{"formula": "monoclinic B4AlSbAs4", "sg": "Cm", "xc": "PET-OMAD-S (machine-learned potential)", "polycrystalline P-wave velocity [km/s]": 6.343, "polycrystalline transverse sound velocity [km/s]": 3.785, "Debye characteristic temperature from elastic data [K]": 494.3}
{"formula": "rhombohedral ordered ZnS0.5Se0.5", "sg": "R3m", "case": "(11-20) slab, 4.0 Å thick film", "xc": "revPBE+D3(BJ)", "ionization potential [eV]": 5.89}
{"formula": "tetragonal yttrium tetraboride", "sg": "P4/mbm", "case": "(100) slab, 10.6 Å thick film", "xc": "GGA-PBE", "workfunction [eV]": 3.73, "observed": "YB4 (phase not stated): work function = 3.2 eV (1530 to 1890 K, Richardson value, powder cathode on Ta after conditioning, thermionic emission)"}
{"formula": "cubic LiRuGa2", "sg": "Fm-3m", "case": "(110) slab, 4.3 Å thick film", "xc": "GGA-PBE", "average nearest-neighbour interatomic distance [Å]": 2.563, "height difference between the highest and lowest nuclei in the film [Å]": 2.827, "shortest interatomic contact [Å]": 2.490}
{"formula": "orthorhombic WMoC", "sg": "Pnc2", "xc": "PBE+SOC", "DOS near E_F (about ±0.4 eV) [states/eV per atom]": 0.540}
{"formula": "orthorhombic ordered In0.5Ga0.5N", "sg": "Pmc2_1", "case": "(010) slab, 17.5 Å thick film", "xc": "PET-MAD-S 1.6 (machine-learned potential)", "surface energy γ [J/m^2]": 1.60}
{"formula": "orthorhombic titanium(II) selenide", "sg": "Pnma", "case": "(100) slab, 9.6 Å thick film", "xc": "GGA-PBE", "DOS near E_F (about ±0.2 eV) [states/eV per atom]": 0.768}
{"formula": "trigonal ordered Ta0.5Nb0.5C", "sg": "P3m1", "case": "neutral vacant Ta site (Vac_Ta), 36-atom supercell, elemental reference states", "xc": "GGA-PBE", "ΔE_f [eV]": 4.81}
{"formula": "trigonal magnesium silicon nitride", "sg": "P3m1", "case": "(11-20) slab, 7.8 Å thick film", "xc": "GGA-PBE", "electron affinity (EA) [eV]": 3.12}
{"formula": "monoclinic NaY2ScS4", "sg": "C2/m", "xc": "r²SCAN", "remark": "doubtful: it includes the strain energy of another functional's geometry", "ΔH_f [eV atom⁻¹]": -2.18}
{"formula": "Ti4CN3", "sg": "P4/mmm", "case": "(110) surface, 6.4 Å film", "xc": "PET-OMat-S (machine-learned potential)", "surface energy γ [J/m^2]": 1.21}
{"formula": "L12 NbZn3", "sg": "Pm-3m", "case": "substitutional Cd impurity at the Zn site (Cd_Zn), on 1 of 24 sublattice sites", "xc": "GGA-PBE", "remark": "doubtful: it includes the strain energy of another functional's geometry", "energy of substitution [eV]": 0.64}
{"formula": "orthorhombic Co2Ni2Cu3Pd", "sg": "Pmm2", "xc": "GGA-PBEsol", "DOS near E_F (about ±0.4 eV) [states/eV per atom]": 1.020, "spin polarization near E_F [%]": -55.36, "largest local magnetic moment (spin contribution) [μB]": 1.718}
{"formula": "orthorhombic W3Pd2GeSi3", "sg": "Fmm2", "xc": "PET-MAD-S 1.6 (machine-learned potential)", "remark": "doubtful: it relaxed to a cell whose proportions differ from the given one's by over 8%", "K_0 [GPa]": 207}
{"formula": "HfTi2N3", "sg": "I4/mmm", "case": "B substituting for N (next to 4 Hf and 2 Ti), 1 in 15", "xc": "GGA-PBE", "DOS near E_F (about ±0.4 eV) [states/eV per atom]": 0.386}
{"formula": "Cr3Si-type Mo3Al", "case": "neutral Al-on-Mo antisite (Al_Mo), Mo-rich case, periodic cell with 32 atoms", "xc": "PET-OMAD-S (machine-learned potential)", "ΔE_f [eV]": 1.56}